Zr diffusion in fcc Al along the Σ3 (111) symmetric tilt grain boundary with tilt axis [1-10]; RPBE (remark: the same calculation in r2SCAN missed its lab check); migration barrier of the pair of substitutional Zr and a vacancy on Al sites (along [1-10]): 1.29 eV; migration barrier of the pair of substitutional Zr and a vacancy on Al sites (along [11-2]): 1.29 eV